Formula  Case  Theory  Remark  Reaction energy of the ligand's uptake [eV]
fluorinated α-Al2O3(0001), θ(F) = 10.2 nm⁻²  reaction Al(NMe2)* + F* + HNMe2(g) → Al(NMe2)2* + HF(g) at a top Al atom (originally bonded to 3 F and 3 O), after surface restructuring, in a cell of 1.37 nm²  RPBE//r2SCAN+rVV10  not checked against measurements; the starting site has a lower form; the surface has many rebuilt forms, and lower ones may exist  1.11
α-AlF3 (01-12) surface with one additional AlF3 unit on it  reaction Al(NMe2)2* + F* + HNMe2(g) → Al(NMe2)3* + HF(g) at the added Al atom (originally bonded to 5 F), surface area of 1.92 nm² per cell  r2SCAN+rVV10  not checked against measurements  1.33
amorphous HfO2 (6.7 F nm⁻²)  reaction Hf(CH3)* + F* + CH4(g) → Hf(CH3)2* + HF(g) at a top Hf atom (originally bonded to 5 F and 1 O), surface area of 1.19 nm² per cell  ωB97M-V//r2SCAN+rVV10  not checked against measurements; a state may be metastable; one patch of a glass that a learned potential made; the surface is metastable, as it has a lower form  2.68
GaF3(01-12) with an extra GaF3 formula unit  reaction Ga* + F* + HCl(g) → GaCl* + HF(g) at the added Ga atom (originally bonded to 6 F), surface area of 2.01 nm² per cell  rev-vdW-DF2//r2SCAN+rVV10  not checked against measurements  -0.34
HfF4(100)  reaction HfCl* + F* + HCl(g) → HfCl2* + HF(g) at a top Hf atom (originally bonded to 6 F), 1.52 nm² cell  RPBE//r2SCAN+rVV10  not checked against measurements; a state may be metastable  0.61
bare beta-Ga2O3(010)  reaction Ga* + CH3SH(g) → Ga(SCH3)* + H* (on O) at a top Ga atom (originally bonded to 3 O), surface area of 1.37 nm² per cell  HSE06-D3(BJ)//r2SCAN+rVV10  not checked against measurements; the surface is metastable, as it has a lower form  -3.41
HfF4(100) with an extra HfF4 formula unit  reaction Hf* + F* + HI(g) → HfI* + HF(g) at the added Hf atom (originally bonded to 6 F), surface area of 1.52 nm² per cell  HSE06-D3(BJ)//r2SCAN+rVV10  not checked against measurements  0.13
In2O3(111) (bixbyite, Ia-3, fluorinated surface, 3.4 F/nm²)  reaction InCl2* + F* + HCl(g) → InCl3* + HF(g) at a top In atom (originally bonded to 3 O and 3 F), surface area of 1.78 nm² per cell  r2SCAN+rVV10  not checked against measurements; a state may be metastable  -0.28